Computed values

A Ga atom (bonded to 6 O; 3.85 Å from the defect) at an O vacancy holding one H (charge +1; as H on metal; the missing O was bonded to 1 In and 2 Ga; nearest metals Ga at 1.7 Å, In at 2.2 Å, Ga at 2.8 Å, Ga at 3.0 Å and Ga at 3.3 Å) in a-InGaO (In:Ga = 1:5) was studied in r2SCAN (remark: not checked against measurements; a learned potential made the glass; includes a lasting rearrangement of the glass; without the cell's charged background, about 0.2 eV higher per unit of positive charge; with the core hole its sign may differ), where its initial-state Ga 1s binding-energy shift (relative to its element's mean in the defect-free film) equals -0.21 eV and its initial-state Ga 1s binding-energy shift (relative to the same atom without the defect) equals 0.05 eV.
A Ga atom (bonded to 5 O; 3.01 Å from the defect) at an O vacancy with one H 2.3 Å away (charge -1; as H on metal; the missing O was bonded to 1 In and 2 Ga; the metals nearest to the vacant site are Ga at 1.5 Å, Zn at 1.6 Å, Zn at 2.3 Å, Ga at 2.5 Å and Ga at 3.0 Å) in non-crystalline InGaZnO4 was studied in r2SCAN (remark: not checked against measurements; a learned potential made the glass; metals trap two of the electrons, and in HSE06 such forms are almost never as stable as charge +1; without the cell's charged background, about 0.2 eV higher per unit of positive charge; with the core hole its sign may differ), where its initial-state Ga 1s binding-energy shift (relative to its element's mean in the defect-free film) equals 0.04 eV and its initial-state Ga 1s binding-energy shift (relative to the same atom without the defect) equals -0.05 eV.
A Ga atom (neighbours O at 1.81, 1.81, 1.84 and 1.86 Å; nearest metal Ga at 3.16 Å) in non-crystalline In–Ga–Zn oxide with [In]:[Ga]:[Zn] = 2:3:1 (defect-free, quenched sample 6) was studied in r2SCAN (remark: not checked against measurements; a learned potential made the glass), where its initial-state Ga 1s binding-energy shift (relative to its element's mean in the defect-free film) equals 0.08 eV.
A Ga atom (bonded to 5 O; 3.83 Å from the defect) at an O vacancy (charge 0; the missing O was bonded to 3 Ga; nearest metals Ga at 1.4 Å, Ga at 1.8 Å, Ga at 2.2 Å, Ga at 2.8 Å and Ga at 3.0 Å) in non-crystalline Ga2O3 was studied in r2SCAN (remark: not checked against measurements; a learned potential made the glass; with the core hole its sign may differ), where its initial-state Ga 1s binding-energy shift (relative to its element's mean in the defect-free film) equals 0.07 eV and its initial-state Ga 1s binding-energy shift (relative to the same atom without the defect) equals 0.04 eV.